Computed values

Within r2SCAN+rVV10, Ag2BeSnS4 [I-4, #82] is found to have a formation energy per atom of -0.55 eV per atom.

In8TiSi7O28 [Cm] (no spin) was studied in B3LYP, where its formation energy per atom equals -2.44 eV per atom.